First-principles data

MoSe3 (space group Imma); HSEsol; computed band gap: 0.00 eV
ordered Mg0.4Cd0.2Zn0.4O (space group I-4m2); HSE06; formation energy: -1.88 eV per atom